DFT results

## Ag₂In₂SSe₃ (C2), Sb(S) defect, on 1 of 4 sublattice sites
r²SCAN results
lattice constant a: 13.42 Å
lattice parameter b: 6.113 Å
unit cell dimension c: 6.058 Å
average distance from the impurity site to the 4 nearest atoms: 2.737 Å
ΔV/V (per-atom volumes): 1.809 %

## V₄Nb₂MoWTe₁₆ (Amm2)
HSE results
remark: doubtful: the cells may be in different spin or electronic states, so their differences needn't come from the stated change
magnetic moment: 0.18 μ_B/atom

## Zr₃S₂Se₄, neutral S(Se) defect (site 2 of 2) in a sheet, supercell size: 27 atoms
HSE results
ionization potential (IP): 6.46 eV

## NbNi₃ (R-3m), (0001) surface, 6.4 Å thick layer
EV93 results
mean density of states in a window of roughly ±0.2 eV centred on E_F: 0.657 states/eV per atom